First-principles data

When B3 OZn is calculated with hybrid DFT (HSE06), the calculated widest gap in the density of states around EF is 2.375 eV and the calculated energy gap between occupied and unoccupied states is 2.375 eV. Measurements on it find a band gap of 3.27 eV (zinc blende).

We ran HSE06+D3(BJ) on a two-dimensional (2D) nanosheet of SbSe (space group No. 12) (2-layer) (remark: doubtful) and found that its calculated lowest direct band-gap energy E_dir is 0.280 eV.

When Ag3Cu (space group P4/mmm) is calculated with DFT (r2SCAN), the N(E) within ~0.2 eV of EF is 0.268 states/eV per atom and the mean Fermi velocity ⟨vF⟩ is 10.50 10⁵ m/s.

We ran DFT (r2SCAN) on CaLaPtSi (calcium lanthanum platinum silicide) (space group No. 6) and found that its longitudinal wave speed cL in a polycrystal is 3.854 km s⁻¹, its isotropic aggregate VS is 1.863 km s⁻¹ and its θD^el is 212.9 K.

When the (100) surface of TaNb8 (space group I4/mmm) (14.7 Å film) is calculated with DFT (LDA) (remark: doubtful: it includes the strain energy of another functional's geometry), the surface energy per unit area is 2.8 J/m^2.

When the (101̄0) intermetallic Y₃CuAl₅ surface (space group No. 189) (film 18.1 angstroms in thickness) is calculated with DFT (r2SCAN), the mean nearest-neighbour (NN) spacing is 2.757 Å, the film thickness measured between the outermost atomic centers is 16.87 Å and the shortest interatomic contact is 2.669 Å.

When a germanium-for-indium substitution (Ge_In) in a sheet of InSiTe₃ (1 out of 6) is calculated with DFT (r2SCAN), the WF is 5.2 eV.

We ran DFT-PBEsol on BiLaO₆SrZr (space group No. 146) and found that its ΔHf is -2.8 eV atom⁻¹.